Simulation summary

Pt2Al3 (space group P-3m1, No. 164), substrate-free layer, 3.11 nm thick, parallel to the (0001) plane, 30 atomic layers, both faces Al-terminated and cut 0.97 Å above the next Pt layer, 300 K, current along [11-20]
functional: r2SCAN
remark: not checked against measurements
ballistic electrical conductance per unit width with a rigid -0.2 eV shift of the Fermi level: 20.4 G₀/nm
ballistic electrical conductance per unit width with a rigid -0.1 eV shift of the Fermi level: 19.9 G₀/nm
ballistic electrical conductance per unit width with a rigid +0.1 eV shift of the Fermi level: 18.1 G₀/nm
ballistic electrical conductance per unit width with a rigid +0.2 eV shift of the Fermi level: 16.9 G₀/nm

Ni interstitial in a-WO3, charge +2, mean over cells
functional: DD-PBE0 on r2SCAN geometries
remark: not checked against measurements; a learned potential made the glass
activation barrier for moving 10 Å from the ground-state site: 1.91 eV

gas-phase ion-pair formation e⁻ + Ti(iPr)Cl3 → Ti(iPr)Cl2⁺ + Cl⁻ + e⁻
functional: CCSD(T)//ωB97X-D3(BJ)
remark: not checked against measurements; some of this molecule's thresholds have a large triples correction
thermodynamic threshold energy at 0 K: 8.24 eV

amorphous Ga2O3, O atom (bonded to 3 Ga; 2.82 Å from the defect) at an O vacancy holding one H (charge +1; as H on metal; the missing O was bonded to 3 Ga; nearest metals Ga at 1.7 Å, Ga at 2.1 Å, Ga at 2.3 Å, Ga at 3.3 Å and Ga at 3.3 Å)
functional: r2SCAN
remark: such values missed their lab check; a learned potential made the glass
¹⁷O C_Q: 6.12 MHz
electric field gradient asymmetry parameter: 0.46